First-principles data

Crystal & Case & Functional & Remark & Initial-state gallium 1s core-electron binding energy minus its mean value in the film without defects [eV] & Initial-state Ga 1s core-level binding energy shift relative to the same atom in the defect-free structure [eV] \\
\hline
InGaZnO$_{4}$ in the amorphous phase & Ga atom (bonded to 4 O; 3.92 Å from the defect) at an O vacancy holding two H (charge 0; as two H on metals; the missing O was bonded to 2 Ga and 1 Zn; nearest metals Ga at 1.9 Å, Zn at 2.1 Å, Ga at 2.5 Å, Ga at 3.1 Å and Zn at 3.4 Å) & r2SCAN meta-GGA & not checked against measurements; a learned potential made the glass; with the core hole its sign may differ & -0.04 & 0.06 \\
Ga$_{2}$O$_{3}$ in the amorphous phase & Ga atom (bonded to 4 O; 3.98 Å from the defect) at an O vacancy (charge +2; the missing O was bonded to 3 Ga; nearest metals Ga at 2.0 Å, Ga at 2.1 Å, Ga at 2.7 Å, Ga at 3.0 Å and Ga at 3.0 Å) & r2SCAN meta-GGA & not checked against measurements; a learned potential made the glass; without the cell's charged background, about 0.2 eV higher per unit of positive charge; with the core hole its sign may differ & 0.05 & 0.19 \\